Computed values

CSe<sub>2</sub> (Pa-3, #205), at 0.5 GPa
functional: HSE06+D3
enthalpy difference with respect to the Cmce structure: 7.190 meV per atom